DFT results

[r2SCAN] Cu₂RaS₂ in Fmmm: volume per atom = 22.9 A^3/atom
[r2SCAN] NbMo3O8 in P1: formation enthalpy = -2.27 eV per atom
[G0W0@HSE06] AgBaSF in P4/nmm: lowest direct HSE06+G0W0 bandgap = 3.08 eV, excess of the smallest direct quasiparticle bandgap over the fundamental one in one-shot GW from HSE06 = 0.00 eV
[r2SCAN] AlCsF₃ in I4mm: magnetization M = 0.00 μB per atom
[HSE06] perovskite mercury titanate in R3̄c: formation enthalpy = -1.94 eV per atom
[r2SCAN+rVV10] InCd₂CuSe₄ in Cm: formation enthalpy = -0.60 eV per atom
[r2SCANh] SrBe4O5 in C2: volume per atom = 9.5 A^3/atom
[r2SCAN+U] Cs3Co2Fe2O8 in P1: volume per atom = 19.1 A^3/atom
[r2SCAN+rVV10] TiNbSe4 in P2/m: calculated energy band gap = 0.00 eV
[r2SCAN] half-Heusler NiVSb: volume per atom = 16.8 A^3/atom
[PBE] TaNbB2 in Pmmn: volume per atom = 11.4 A^3/atom
[r2SCAN+rVV10] AgCsCl₃ in Pm3̄m: magnetization M = 0.00 μB per atom